Q: What does r2SCAN+rVV10 give for the etch step *WF5 + *F → WF6(g) (the W is an adatom, and takes F from the terrace) on (110) surface of tungsten carrying 8.0 F per nm² on the terrace (surface unit cell of 1.13 nm²) (remark: not checked against measurements)?
A: The reaction energy (to the separated products) is 3.55 eV, the reaction energy (to the adsorbed products, before desorption) is 1.53 eV and the desorption energy of the gaseous product is 2.03 eV.

Q: What does scalar-relativistic Hartree-Fock give for an isolated pair of neutral Sr and Ir atoms (lowest electronic state found, relative to the separate atoms) (remark: not checked against measurements; lacks spin-orbit coupling, which matters here)?
A: The interaction energy (1.8 Å apart) is 6.107 eV, the interaction energy (2 Å apart) is 3.146 eV and the interaction energy (2.2 Å apart) is 1.535 eV.